{"formula": "amorphous InGaZnO4 cooled from the melt at 3 K/ps", "case": "O atom (bonded to 1 In and 2 Ga at 1.83 to 2.14 Å), sample 7, generated by quenching, no defect introduced", "xc": "LAK on r2SCAN geometries", "remark": "such values missed their lab check; a learned potential made the glass", "¹⁷O quadrupolar coupling constant C_Q [MHz]": 5.26}